RuI₃ in R-3, no. 148 by optB88-vdW → E_form -0.42 eV/atom [observed: RuI3 (phase not stated): formation enthalpy = -65.7 kJ/mol (298 K)]
Ba₃Be₃AsP₂H₃ in R3, no. 146 by HSE06 → E_form -0.78 eV/atom
VW2Fe4Ga in Pmmm by r2SCAN (remark: doubtful) → E_form 0.15 eV/atom
Zr₃HfTi₂Ge₂P in Amm2, no. 38 by r2SCAN → E_form -0.98 eV/atom
ZrTiGe2O8 in I-4 by MACE-MPA-0 (machine-learned potential) → E_form -2.51 eV/atom
Ru₃Pt₂Ni in P3m1, no. 156 by PBEsol → E_form 0.06 eV/atom
Sc3RhNi2Si3 in Amm2 by MS0 (remark: doubtful: it includes the strain energy of another functional's geometry) → E_form -0.83 eV/atom
SrAgO₂ in C2/m, no. 12 by HSE06 → E_form -1.46 eV/atom
Fe2Co3Ga in C2/m by MACE-MPA-0 (machine-learned potential) → E_form -0.08 eV/atom
Hf₃NbAl₂ in P-3m1, no. 164 by HSE06 (remark: doubtful: it includes the strain energy of another functional's geometry) → E_form -0.32 eV/atom
TiAuAl in I4mm, no. 107 by rVV10+SOC (remark: doubtful: it includes the strain energy of another functional's geometry) → E_form -0.42 eV/atom
HfPdAgAl in F-43m, no. 216 by rev-vdW-DF2 → E_form -0.51 eV/atom